DFT results

Q: What does hybrid DFT (HSE06) give for orthorhombic ordered AlAs₀.₅Sb₀.₅ (Amm2)?
A: The density of states within about 0.4 eV of the Fermi energy is 0.288 states/eV per atom.